Q: What does PBEsol+DMFT give for P$_{N}$ (site 4 of 6) in TiTa$_{3}$W$_{2}$N$_{6}$ in P3m1, #156 (doped with 5.56% phosphorus)?
A: The largest lasting moment of a d shell in the paramagnet is 0.216 μB and the largest instantaneous moment of a d shell is 1.393 μB.